Computed values

According to HSE06 (partly with r2SCAN force constants) + T-matrix and Boltzmann transport, arsenic incorporated on the nitrogen sublattice (AsN) in wurtzite aluminum nitride (No. 186) (charge +2, 2 unpaired electrons, no free-carrier scattering, 1e20 defects/cm³, averaged over directions) (remark: the same calculation in r2SCAN missed its lab check on dopants that give free carriers; the defect's scattering is probably a little low; leaves out scattering by the defect's spin or reorientation; rough, as its electronic state depends on the k-points) has a lattice contribution to thermal conductivity at room temperature including boundary scattering with L_b = 20 nm of 23.9 W/(m K), a lattice contribution to thermal conductivity at room temperature including boundary scattering with L_b = 100 nm of 41.6 W/(m K) and a lattice contribution to thermal conductivity at room temperature including boundary scattering with L_b = 1000 nm of 56.1 W/(m K).

According to PBEsol (partly with r2SCAN force constants) + T-matrix and Boltzmann transport, palladium incorporated on the carbon sublattice (PdC) in 3C-silicon carbide (No. 216) (charge +2, no free-carrier scattering, 1e20 defects/cm³) (remark: the same calculation in r2SCAN missed its lab check on dopants that give free carriers; may not be converged in the phonon mesh; from a small supercell, whose images affect the defect strongly) has a κ_lat at room temperature with the defects modeled as pure mass disorder of 187 W/(m K).

At the PBEsol (partly with r2SCAN force constants) + T-matrix and Boltzmann transport level, arsenic incorporated on the oxygen sublattice (AsO) in c-indium oxide (charge +1, As relaxed off the site, no free-carrier scattering) (remark: the same calculation in r2SCAN missed its lab check on dopants that give free carriers; the defect's scattering is probably a little low; rough, as it's largely extrapolated to long waves) shows a κ_lat(300 K) at a defect concentration of 1×10²¹ cm⁻³ of 4.81 W/(m K).

At the r2SCAN + T-matrix and Boltzmann transport level, interstitial fluorine (F_i) in carbon (C) (No. 227) (charge +1, no free-carrier scattering) (remark: this method missed its lab check on dopants that give free carriers; rough, as an atom is too loosely held to be harmonic) shows a lattice contribution to the thermal conductivity at room temperature with 1 × 10¹⁷ defects per cm³ of 2330 W/(m K), a κ_L at room temperature with 1 × 10¹⁸ defects/cm³ of 2270 W/(m K), a κ_lat(300 K) at a defect concentration of 1×10¹⁹ cm⁻³ of 1820 W/(m K), a phonon thermal conductivity at room temperature and a defect density of 1 × 10²⁰ cm⁻³ of 888 W/(m K) and a κ_lat(300 K) at a defect concentration of 1×10²¹ cm⁻³ of 308 W/(m K).

At the HSE06 (partly with r2SCAN force constants) + T-matrix and Boltzmann transport level, bromine incorporated on the nitrogen sublattice (BrN) in wurtzite gallium nitride (No. 186) (charge +2, no free-carrier scattering, 1e20 defects/cm³, averaged over directions) (remark: the same calculation in r2SCAN missed its lab check on dopants that give free carriers) shows a κ_lat at room temperature with the defects modeled as pure mass disorder of 165 W/(m K).

According to HSE06 (partly with r2SCAN force constants) + T-matrix and Boltzmann transport, interstitial phosphorus (P_i) in c-boron nitride (charge +3, no free-carrier scattering, 1e20 defects/cm³) (remark: the same calculation in r2SCAN missed its lab check on dopants that give free carriers; the defect's scattering is probably a little low; from a small supercell, whose images affect the defect strongly) has a LTC at room temperature with the defect modelled as massless and altering only the interatomic force constants of 364 W/(m K).

According to r2SCAN + T-matrix and Boltzmann transport, carbon incorporated on the gallium sublattice (CGa) in zincblende gallium arsenide (neutral, 1 unpaired electron) (remark: this method missed its lab check; leaves out scattering by the defect's spin or reorientation; the change in the bonds probably reaches beyond the atoms calculated) has a lattice contribution to the thermal conductivity at room temperature with 1 × 10¹⁷ defects per cm³ of 42.5 W/(m K), a κ_L at room temperature with 1 × 10¹⁸ defects/cm³ of 42.2 W/(m K), a κ_lat(300 K) at a defect concentration of 1×10¹⁹ cm⁻³ of 39.4 W/(m K), a phonon thermal conductivity at room temperature and a defect density of 1 × 10²⁰ cm⁻³ of 26.1 W/(m K) and a κ_lat(300 K) at a defect concentration of 1×10²¹ cm⁻³ of 10.2 W/(m K).

At the r2SCAN + T-matrix and Boltzmann transport level, hafnium incorporated on the gallium sublattice (HfGa) in corundum-type gallium oxide (charge +1, no free-carrier scattering, 1e20 defects/cm³) (remark: this method missed its lab check on dopants that give free carriers; the defect's scattering is probably a little low) shows a lattice thermal conductivity perpendicular to the c axis at room temperature of 13.5 W/(m K) and a κ_ph(300 K) along c of 14.3 W/(m K).

At the r2SCAN + T-matrix and Boltzmann transport level, Co on Al's site in α-Al2O3 (R-3c) (charge -1, 3 unpaired electrons, no free-carrier scattering, 1e20 defects/cm³, averaged over directions) (remark: this method missed its lab check on dopants that give free carriers; the defect's scattering is probably a little low; leaves out scattering by the defect's spin or reorientation) shows a lattice contribution to thermal conductivity at room temperature including boundary scattering with L_b = 20 nm of 11.6 W/(m K), a lattice contribution to thermal conductivity at room temperature including boundary scattering with L_b = 100 nm of 18.6 W/(m K) and a lattice contribution to thermal conductivity at room temperature including boundary scattering with L_b = 1000 nm of 27.3 W/(m K).

According to HSE06 (partly with r2SCAN force constants) + T-matrix and Boltzmann transport, Al on In's site in ZnInGaO4 (R3m) (ordered model, neutral, 1e20 defects/cm³) (remark: the same calculation in r2SCAN missed its lab check; the real, disordered material conducts heat much less well) has a lattice thermal conductivity perpendicular to the c axis at room temperature of 25.9 W/(m K) and a κ_ph(300 K) along c of 18.7 W/(m K).

At the PBEsol (partly with r2SCAN force constants) + T-matrix and Boltzmann transport level, carbon incorporated on the oxygen sublattice (CO) in zincite (zinc oxide) (neutral, 2 unpaired electrons, 1e20 defects/cm³, averaged over directions) (remark: the same calculation in r2SCAN missed its lab check; leaves out scattering by the defect's spin or reorientation; the change in the bonds probably reaches beyond the atoms calculated; from a small supercell, whose images affect the defect strongly) shows a lattice contribution to thermal conductivity at room temperature including boundary scattering with L_b = 20 nm of 9.46 W/(m K), a lattice contribution to thermal conductivity at room temperature including boundary scattering with L_b = 100 nm of 17.6 W/(m K) and a lattice contribution to thermal conductivity at room temperature including boundary scattering with L_b = 1000 nm of 27.6 W/(m K).

According to r2SCAN + T-matrix and Boltzmann transport, interstitial arsenic (As_i) in periclase (magnesium oxide) (charge +3, no free-carrier scattering, 1e20 defects/cm³) (remark: this method missed its lab check on dopants that give free carriers; the defect's scattering is probably a little low) has a LTC at room temperature with the defect modelled as massless and altering only the interatomic force constants of 30.8 W/(m K).